Within DFT-r2SCAN, PtNi2Si3 (11-20) (space group R3m, rhombohedral) (3.7 Å thick layer) is found to have a mean distance to the nearest neighbour of 2.280 Å and a shortest distance between two atoms of 2.184 Å.